DFT results

r2SCAN meta-GGA predicts that rhombohedral Sn$_{3}$GeC$_{2}$Pb$_{2}$ in R3m (remark: doubtful: the cell and its end members may not have kept one structure) has an energy of mixing from Sn3Ge3Pb2 and Sn3C3Pb2 in the R3m structure of 153.0 meV/atom.
PET-MAD-S 1.6 (machine-learned potential) predicts that Sn3Ge2CPb2 in R3m (remark: doubtful: the cell and its end members may not have kept one structure) has an energy of mixing from Sn3Ge3Pb2 and Sn3C3Pb2 in the R3m structure of 140.4 meV/atom.